DFT results

We ran GGA-PBEsol on In$_2$HfSiO$_7$ (space group Cm, monoclinic) (on the lattice of In2GeSiO7) and found that its mean nearest-neighbour distance is 1.809 Å and its mean distance d$_{avg}$ of the 4 nearest atoms from the Hf site is 1.935 Å.
When tungsten tin sulfide (WSnS$_4$) (space group Imma, orthorhombic) (+1% uniaxial strain along [010], other dimensions held) is calculated with r²SCAN, the mean nearest-neighbour distance is 2.436 Å, the minimum distance from Sn to its nearest neighbors is 2.625 Å and the longest Sn bond length in the first coordination shell is 2.647 Å.
When HfSnO4 (space group P2/c) (on the lattice of HfTiO4) is calculated with r²SCAN, the mean nearest-neighbour distance is 1.987 Å and the mean distance d$_{avg}$ of the 6 nearest atoms from the Sn site is 2.034 Å.
We ran GGA-PBE on Hf$_3$VCN$_3$ (space group Amm2, orthorhombic) (+4.5% shear strain between [010] and [001]) and found that its mean nearest-neighbour distance is 2.215 Å, its minimum distance from V to its nearest neighbors is 2.133 Å and its longest V bond length in the first coordination shell is 2.303 Å.
We ran LDA on InAlNSb (space group R3m, rhombohedral) (+2% biaxial strain in the (0001) plane, other dimensions held) and found that its mean nearest-neighbour distance is 2.160 Å, its minimum distance from N to its nearest neighbors is 1.855 Å and its longest N bond length in the first coordination shell is 1.855 Å.
When a two-dimensional crystal of WSeTe (-1.2% biaxial strain in its plane) is calculated with GGA-PBEsol, the mean nearest-neighbour distance is 2.582 Å, the vertical distance between the top and bottom atoms is 3.722 Å, the minimum distance from Se to its nearest neighbors is 2.516 Å and the longest Se bond length in the first coordination shell is 2.531 Å.
We ran r²SCAN on BaMgF$_2$Br$_2$ (space group Cm, monoclinic) (on the lattice of BaMgF2Cl2) and found that its mean nearest-neighbour distance is 2.270 Å and its mean distance between the Br site and its first-shell neighbors is 2.557 Å.
We ran GGA-PBEsol on a two-dimensional crystal of tantalum(IV) sulfide and found that its mean nearest-neighbour distance is 2.459 Å, its vertical distance between the top and bottom atoms is 3.115 Å, its a-axis lattice constant is 3.297 Å and its mean distance d$_{avg}$ of the 6 nearest atoms from the Ta site is 2.459 Å.